DFT results

r2SCAN predicts that YCoAl3 (Pnma) has an elastic constant (C44) of 84.8 GPa, an elastic constant (C55) of 42.9 GPa and an elastic constant (C66) of 76.9 GPa.
r2SCAN predicts that Sc3MgPd2 (P4/mmm) has a colour CIELAB (L*) of 75, a colour CIELAB (a*) of 1, a colour CIELAB (b*) of 16 and a colour CIELAB (C*) of 16.
r2SCAN + SOC gives Rb6O(AsO4)Cl (F-43m) a r2SCAN gap with the coupling of 2.01 eV.
r2SCAN predicts that MgMoIr2 (P4/mmm) has an energy of formation of -0.37 eV per atom.
r2SCAN+U+rVV10 predicts that RbGeVBr6 (P312) has an effective density of valence states at 300 K of 2.2e+20 per cm³, a distance to the next valence band of its spin of 0.58 eV and a distance to the valence top of the other spin of 0.34 eV.
r2SCAN predicts that LaAgIn6 (P4/mmm) has a states at the Fermi level per eV per atom of its element (La 5d) of 0.42, a states at the Fermi level per eV per atom of its element (La 4f) of 0.21, a states at the Fermi level per eV per atom of its element (Ag 4d) of 0.021, a states at the Fermi level per eV per atom of its element (In 5s) of 0.068 and a states at the Fermi level per eV per atom of its element (In 5p) of 0.18.
r2SCAN predicts that monoclinic Sm2SiO4Te has a mean electron mass of 2.20 electron masses.
r2SCAN+rVV10 gives Na3InS3 (C2/c) a field gradient Vzz (In) of 8.51 ×10²¹ V/m², a field gradient's asymmetry (In) of 0.58, a quadrupole coupling size (In) of 159 MHz and a highest NQR line (In) of 25.8 MHz.